Computed values

Task: estimate the DFT (PBE) result for β-strontium disilicide [I41/amd] (+3% equibiaxial strain in (110)).
Answer: density of states within about 0.2 eV of the Fermi level 0.332 states/eV per atom, energy relative to the unstrained cell 16.03 meV/atom and mean in-plane stress, positive in tension 3.554 GPa